DFT results

- schiavinatoite (NbBO4): DFT (r2SCAN) ε_elec from r2SCAN 5.45
- ThTa2O7 (space group C2/m, No. 12): DFT (r2SCAN) ε_elec from r2SCAN 4.97
- La2MgZrO6 (space group P21/c): DFT (r2SCAN) ε_elec from r2SCAN 4.40
- LiSrSb (space group Pnma, No. 62): DFT (r2SCAN) ε_elec from r2SCAN 8.51
- ordered In0.125Ga0.875As (space group F-43m, No. 216): DFT (r2SCAN) ε_elec from r2SCAN 11.99
- Aurivillius-phase BaBi2Nb2O9: DFT (r2SCAN) ε_elec from r2SCAN 5.94
- MgScAlO4 (space group R3m, No. 160): DFT (r2SCAN) ε_elec from r2SCAN 3.41
- YMoN3 (space group C2/c): DFT (r2SCAN) ε_elec from r2SCAN 7.18
- Ca2InSbN4 (space group Pmn21, No. 31): DFT (r2SCAN) ε_elec from r2SCAN 5.64
- Zn2GeSe4 (space group I-4): DFT (r2SCAN) ε_elec from r2SCAN 7.29
- CaSc2S4 (space group Pnma): DFT (r2SCAN) ε_elec from r2SCAN 6.78
- LiCaSb (space group Pnma, No. 62): DFT (r2SCAN) ε_elec from r2SCAN 9.03
- CsBiZnTe3 (space group Cmcm, No. 63): DFT (r2SCAN) ε_elec from r2SCAN 10.52
- Hf3SnO8 (space group P1, No. 1): DFT (r2SCAN) ε_elec from r2SCAN 4.46
- ordered Hg0.25Zn0.75Te (space group I-42m, No. 121): DFT (r2SCAN) ε_elec from r2SCAN 8.87
- CdZn4O5 (space group I-4m2): DFT (r2SCAN) ε_elec from r2SCAN 5.18